transport of a substitutional S atom with an accompanying vacancy on the Ru sublattice along the Σ3 (112)[1-10] symmetric tilt grain boundary of CsCl-prototype RuAl was studied in DFT-PBEsol (remark: not checked against measurements; the defect's lowest form includes an antisite, and might come apart), where its segregation energy from the same defect in bulk RuAl (negative if bound) equals -0.71 eV.